an isolated pair of neutral Be and Hf atoms, lowest electronic state found by scalar-relativistic r2SCAN -> gap from the lowest to the next electron configuration found with the atoms 0.15 Å apart 0.23 eV, gap from the lowest to the next electron configuration found with the atoms 0.2 Å apart 0.24 eV, gap from the lowest to the next electron configuration found with the atoms 0.25 Å apart 0.05 eV, gap from the lowest to the next electron configuration found with the atoms 0.3 Å apart 0.22 eV, gap from the lowest to the next electron configuration found with the atoms 0.35 Å apart 0.15 eV, gap from the lowest to the next electron configuration found with the atoms 0.4 Å apart 0.71 eV
bare Ru(0001), reaction [CH3S]* + HfCp(NMe2)3 → NMe2* + [CH3S]Hf(C5H5)(NMe2)2 (HfCp(NMe2)3 = (cyclopentadienyl)tris(dimethylamido)hafnium) at a full inhibitor layer of methanethiol (bound by MeSH → CH3S* + ½ H2; 6.3 per nm²), less one molecule per cell,, 1.57 nm² cell, gas at 10 Pa by transition-state theory on rev-vdW-DF2//r2SCAN+rVV10 (remark: not checked against measurements; an unconfirmed saddle; with estimated vibrations) -> common logarithm of the forward reaction rate coefficient (per second, from the adsorbed state) at 250 °C -12.8
GaN in P6_3mc, Na substituting for Ga at a c-type threading screw dislocation (TSD), [0001] Burgers vector, [0001] line, energetically preferred core among those found, defect–defect distance along the line 10.4 Å by HSE06 on r2SCAN geometries (remark: not checked against measurements) -> equilibrium charge state q at the dislocation core for EF = E_VBM + Eg/2 1 e, equilibrium charge state q in the bulk for EF = E_VBM + Eg/2 -2 e, Fermi level above the bulk VBM at which the defect at the core changes between charge states +1 and 0 1.88 eV, Fermi level above the bulk VBM at which the defect at the core changes between charge states 0 and -2 2.24 eV, Fermi level above the bulk VBM at which the defect in the bulk changes between charge states +1 and 0 0.51 eV, Fermi level above the bulk VBM at which the defect in the bulk changes between charge states 0 and -1 0.97 eV
I adlayer on CsCl-type RuSi (110) with a mixed Ru–Si termination, supercell area of 0.97 nm² by optB88-vdW//rev-vdW-DF2 (remark: not checked against measurements) -> mean energy of formation per adsorbate from I2(g) at 1.0 per nm² -1.57 eV, mean energy of formation per adsorbate from I2(g) at 2.1 per nm² -1.62 eV, mean energy of formation per adsorbate from I2(g) at 3.1 per nm² -1.60 eV, mean energy of formation per adsorbate from I2(g) at 4.1 per nm² -1.62 eV, mean energy of formation per adsorbate from I2(g) at 5.1 per nm² -1.46 eV, mean energy of formation per adsorbate from I2(g) at 6.2 per nm² -1.37 eV
the gas-phase dissociative ionization e⁻ + TaO(OH)2 → TaO(OH)⁺ + OH + 2 e⁻ by ωB97M-V//ωB97X-D3(BJ) (remark: not checked against measurements) -> thermochemical onset at 0 K 13.16 eV
Ir_4 cluster on monolayer WS2, unreacted with the surface by rev-vdW-DF2 (remark: the same calculation in r2SCAN+rVV10 missed its lab check) -> energy of the heaped or upright form less the flat-lying form -0.86 eV
substitutional Cu on one Si site 0.4 Å below the Si-terminated ZrSi2(021) surface, axes c < a < b, Cu relaxes off the site by rev-vdW-DF2 (remark: this method missed its lab check on pure metals) -> substitution energy of Cu for Si relative to bulk Cu and bulk Si 0.15 eV, E_seg (vs. equivalent site 5.3 Å deep, negative when this site is preferred) -0.86 eV
InGaZnO4 quenched into the amorphous state at 270 K ps⁻¹, Zn atom (bonded to 3 O and 1 H; to 4 O without the defect; 1.72 Å from the defect) at an O vacancy holding one H (charge -1; as H on metal; the missing O was bonded to 2 In and 2 Zn; nearest metals Zn at 1.7 Å, Zn at 1.9 Å, In at 2.7 Å, In at 2.7 Å and Ga at 3.2 Å) by r2SCAN (remark: such values missed their lab check; a learned potential made the glass; metals trap two of the electrons, and in HSE06 such forms are almost never as stable as charge +1; includes a lasting rearrangement of the glass) -> ⁶⁷Zn NQCC (C_Q) 28.2 MHz, electric field gradient asymmetry parameter 0.42
m-ZrO2 (-111) slab in vacuum (P21/c, 2 cation layers), after adsorption of 4 H2O per 44 Å² on each of the two surfaces by HSE06 on r2SCAN+rVV10 geometries (remark: not checked against measurements; some molecules are loosely bound and turn easily; sensitive to the arrangement of H; the k-mesh can miss a band edge) -> electron affinity from the bulk CBM, averaged over both surfaces 1.01 eV
gas-phase protolysis MoCp(CO)2(NO) + HI → MoI(CO)2(NO) + CpH by PBE0-D3(BJ)//ωB97X-D3(BJ) (remark: the same calculation in ωB97M-V missed its lab check on activation energies; the saddle lies below the separated products) -> activation enthalpy at 298 K relative to the separated reactants on the singlet surface 79.1 kJ/mol
benzotriazole adsorbed on W(110), with half a layer of O in threefold hollows (2×1), coverage 0.88 per nm², intact by vdW-DF2 -> min. d(N–W), adsorbate N to surface W 2.15 angstrom
Au in Fm-3m, free-standing [111] NW (diameter 0.56 nm), longitudinal transport at 300 K, 10 atoms per period by r2SCAN (remark: not checked against measurements; partly reconstructed from the ideal cut) -> ballistic quantum conductance at ΔEF = -0.2 eV 2.96 G₀, ballistic quantum conductance at ΔEF = -0.1 eV 3.00 G₀, ballistic quantum conductance at ΔEF = +0.1 eV 3.00 G₀, ballistic quantum conductance at ΔEF = +0.2 eV 2.95 G₀
H2O2-mediated Sn–O bond scission in the SnO2 model cluster Sn(OH)3-OSn(OH)3 in water without cleavage of the etchant's O–O bond, explicit solvation by 3 further H2O, 1 mol dm⁻³ etchant, mechanism in which the metal first coordinates the new ligand by ωB97M-V/SMD//B3LYP-D4 (remark: this method missed its lab check; the metal has fewer neighbors than in many solids, so may react far more easily than its film; the metal may hold too few waters; ωB97M-V's barriers on metals are below measured ones; forms with a further bridge, which can be much lower, were left out) -> gas-phase electronic energy term in the Gibbs free energy barrier ΔG‡ at 25 °C 81.7 kJ/mol, continuum solvation component of the Gibbs free energy barrier at 25 °C -29.5 kJ/mol, vibrational zero-point term in the activation Gibbs energy at T = 25 °C -3.2 kJ/mol, thermal enthalpy component of the free energy barrier at 25 °C -0.4 kJ/mol, entropic barrier −TΔS‡ at 25 °C 0.6 kJ/mol
cubic Sc2O3 in Ia-3, defect pair of a Sc-site vacancy and a H interstitial defect, q = -2, 6-fold coordinated Sc site, host Sc–O bond lengths 2.08–2.16 Å by r2SCAN (remark: such values missed their lab check) -> O 1s initial-state CLS (binding-energy scale, perfect-crystal reference) of one atom at a distance of 1.5 Å from the defect centre 0.37 eV, O 1s initial-state CLS (binding-energy scale, perfect-crystal reference) of one atom at a distance of 1.9 Å from the defect centre -0.95 eV, O 1s binding energy shift from the defect-free crystal in the initial-state approximation, for one atom 2.6 Å from the defect centre (lower value of 2 site types at this distance) -1.14 eV, initial-state chemical shift of the oxygen 1s binding energy, referenced to the perfect lattice, for the atom with the higher value of 2 distinct kinds lying 2.6 Å from the centre of the defect -0.99 eV, O 1s initial-state CLS (binding-energy scale, perfect-crystal reference) of one atom at a distance of 2.7 Å from the defect centre -1.15 eV, O 1s initial-state CLS (binding-energy scale, perfect-crystal reference) of one atom at a distance of 2.9 Å from the defect centre -1.09 eV
HfSiO4 in I4_1/amd, defect pair of N at the O position and an O-site vacancy, charge 0, spin 1/2, about Cs symmetry, nucleus: Hf with 1 N at 2.11 Å and 7 O at 2.12 to 2.33 Å, 3.54 Å from the atom with the most spin by HSE06 (remark: this charge is never the stable one) -> net unpaired spin inside the atomic Voronoi polyhedron 0.022 electrons, l = 0 projected spin population in the atom's PAW sphere 0.002 electrons, atomic p spin population ρp (PAW sphere) 0.002 electrons, d-orbital spin population in the atom's PAW sphere 0.019 electrons
the aqueous cleavage of the Si-O bond of SiF3-OAs(OH)2 (a cluster model of arsenic-doped oxide) by HF, 3 further explicit waters, etchant at 1 mol/L, associative path by PBE0-D3(BJ)/SMD//B3LYP-D4 (remark: this method missed its lab check; a structure keeps a stray imaginary mode) -> relative Gibbs energy of intermediate 4 (adduct, 25 °C, separated reactants taken as zero) 15.2 kJ/mol
polar orthorhombic (Pca21) HfO2 with Sc on 12.5% of the cation sites and compensating vacancies on 3.12% of the O sites, stress-free, one quasi-random Hf28Sc4O62 cell, uniform polarization reversal with oxygen crossing the cation planes, through Pbcm by r2SCAN+rVV10 -> mean anion–cation relative displacement 0.735 angstrom, mean effective charge of an anion over its switching displacement -2.03 e
amorphous indium gallium zinc oxide with an atomic ratio of In:Ga:Zn = 1:1:4, Zn atom (bonded to 5 O; 3.73 Å from the defect) at an O vacancy holding one H (charge -1; as H on metal; the missing O was bonded to 2 Ga and 1 Zn; nearest metals Ga at 1.8 Å, Zn at 1.9 Å, Ga at 2.7 Å, Ga at 3.1 Å and Ga at 3.4 Å) by r2SCAN (remark: such values missed their lab check; a learned potential made the glass; it may ionize in a larger cell; metals trap two of the electrons, and in HSE06 such forms are almost never as stable as charge +1) -> ⁶⁷Zn NQCC (C_Q) 14.2 MHz, electric field gradient asymmetry parameter 0.27
anosovite-type Ta3N5, Hf at the Ta position, Wyckoff position 4c, coordinated by 6 N at an average distance of 2.08 Å by r2SCAN with HSE06 band edges (remark: this method missed its lab check) -> highest thermodynamically stable charge state 3 e, lower limit of the stable charge states -1 e
gas-phase dissociation AlHEt⁺ → AlEt⁺ + H by ωB97M-V//ωB97X-D3(BJ) (remark: not checked against measurements) -> dissociation energy at 0 K 2.93 eV
α-quartz SiO2 in P3221, interstitial O, charge 0, C1 symmetry, local vibrational mode: the highest of 2, in a phonon gap by PBEsol at r2SCAN's lattice (remark: its lab check passed, but had no case like this) -> harmonic vibrational wavenumber 983 cm-1
surface-hydroxylated m-HfO2(-111) (2.3 OH_t and 2.3 OH_br per nm²), C atom (bonded to 3 C) of intact adsorbed benzaldehyde, adsorbate coverage of 0.76 per nm² by PBEsol ΔSCF on r2SCAN+rVV10 geometries (remark: not checked against measurements) -> core-level C 1s binding-energy shift (relative to C bonded to 3 C in gaseous benzaldehyde) -0.04 eV
bare Ge(100) slab with buckled Ge–Ge dimers in p(2×2) periodicity, reaction SiH3Me → SiH2Me* + H* (SiH3Me = methylsilane), 1.28 nm² supercell, gas pressure 10 Pa by transition-state theory on HSE06-D3(BJ)//r2SCAN+rVV10 (remark: r2SCAN+rVV10 missed its lab check on sticking probabilities; a lower path may exist; the product can fall back, so it assumes a further step that takes 1 s) -> log10(net TOF / s⁻¹) at 150 °C, without competing reactions -0.1, log10(net TOF / s⁻¹) at 250 °C, without competing reactions 0.2, log10(net TOF / s⁻¹) at 350 °C, without competing reactions 0.3, log10(net TOF / s⁻¹) at 450 °C, without competing reactions -0.1
amorphous In-Ga-Zn oxide (In:Ga:Zn = 2:1:3), O atom (bonded to 2 In, 1 Ga and 1 Zn at 1.89 to 2.36 Å), defect-free, quenched sample 2 by r2SCAN with semicore states (remark: such values missed their lab check; a learned potential made the glass) -> C_Q(¹⁷O) 2.73 MHz
MoSi2 in I4/mmm, C11b crystal, (110)[1-11] shear loading, hydrostatic confining pressure held at 4 GPa, other stresses relaxed, stress and strain exclude the hydrostatic preload by r2SCAN -> d(Si–Si) (most elongated Si–Si bond, shear strain γ = 0%) 2.610 angstrom, d(Si–Si) (most elongated Si–Si bond, shear strain γ = 1.4%) 2.626 angstrom, d(Si–Si) (most elongated Si–Si bond, shear strain γ = 3.5%) 2.652 angstrom, d(Si–Si) (most elongated Si–Si bond, shear strain γ = 7%) 2.699 angstrom, d(Si–Si) (most elongated Si–Si bond, shear strain γ = 10.5%) 2.750 angstrom, d(Si–Si) (most elongated Si–Si bond, shear strain γ = 14%) 2.804 angstrom
surface reaction Ta(CH3O)2(ads) + H(ads) → Ta(CH3O)(ads) + CH3OH(ads) on N-terminated ε-TaN(10-11) by RPBE//rev-vdW-DF2 (remark: the saddle is only one stage's, and another may be higher; DFT didn't follow the whole path) -> activation barrier from reactants adsorbed at infinite separation 2.37 eV
clean (111) surface of copper, C atom (bonded to O and W; one of 4 alike) of intact adsorbed W(CO)6, adsorbate coverage of 1.14 per nm² by r2SCAN on r2SCAN+rVV10 geometries (remark: at best metastable, as a reacted form is lower) -> net Bader charge of the carbon atom in the ground state 0.85 e, final-state partial charge on C from Bader analysis, including the charge of the core hole 0.18 e, extra electrons in the adsorbate's Bader volumes with the core hole relative to the ground state (overestimate of charge transfer) 0.99, spread of initial-state C 1s binding-energy shifts over like sites (maximum minus minimum) 0.07 eV
PF3 adsorbed on the Si-terminated CoSi2(111) surface by detailed balance with unit sticking on r2SCAN+rVV10//rev-vdW-DF2 (remark: the same calculation in rev-vdW-DF2 missed its lab check on binding energies) -> log10(kd/s⁻¹) for desorption at 200 °C -0.1, log10(kd/s⁻¹) for desorption at 300 °C 2.8, log10(kd/s⁻¹) for desorption at 400 °C 4.9
the gas-phase dissociative electron attachment e⁻ + YCl2Br → YClBr⁻ + Cl by PBE0-D3(BJ)//ωB97X-D3(BJ) (remark: not checked against measurements) -> thermochemical onset at 0 K 3.83 eV
the gas-phase dissociative ionization e⁻ + SiCpCl → SiCl + Cp⁺ + 2 e⁻ by r2SCAN-D4//ωB97X-D3(BJ) (remark: not checked against measurements) -> thermochemical onset at 0 K 11.27 eV
gaseous Ga(NEt2), name: (diethylamido)gallium by ωB97M-V without VV10//ωB97X-D3(BJ) -> dipole moment 0.90 D
Al_Ru at the asymmetric Σ75 (3 -4 0)/(2 -11 10) GB (θ = 52.2°) in CsCl-structured RuAl, antisite coverage 5.99 atoms/nm², most stable arrangement identified by PBEsol + Landauer transport (remark: the same calculation in r2SCAN missed its lab check on pure metals' clean boundaries; a lower structure may exist; may depend on the cell's size; may not be converged) -> resistance-area product 2.62 fΩ m², 1 − T̄ for electrons incident from the (3 -4 0) grain (T̄ = mean transmission probability) 78.1 %, 1 − T̄ for electrons incident from the (2 -11 10) grain (T̄ = mean transmission probability) 78.2 %, Landauer conductance per unit area 0.2982 ×10¹⁵ S/m²